Calculated properties

YZr3 (space group P63/mmc) was studied in GGA-PBEsol, where its density of states within about 0.2 eV of the Fermi energy equals 0.922 states/eV per atom.

a (11-20)-oriented LaPdSi surface (space group P63/mmc) (8.4-Å-thick slab) was studied in r²SCAN, where its density of states within about 0.2 eV of the Fermi energy equals 0.941 states/eV per atom.